{"compound": "amorphous InGaZnO4 (cooled at 3 K/ps)", "system": "O atom (bonded to 2 Ga and 1 Zn; 2.58 Å from the defect) at an O vacancy holding one H (charge -1; as H on metal; the missing O was bonded to 2 Ga and 1 Zn; nearest metals Ga at 1.6 Å, Zn at 1.7 Å, Ga at 2.1 Å, Ga at 3.1 Å and Zn at 3.5 Å)", "method": "DFT-r2SCAN", "remark": "such values missed their lab check; a learned potential made the glass; it may ionize in a larger cell; metals trap two of the electrons, and in HSE06 such forms are almost never as stable as charge +1", "quadrupole coupling C_Q of ¹⁷O [MHz]": 4.65, "field-gradient asymmetry η": 0.51}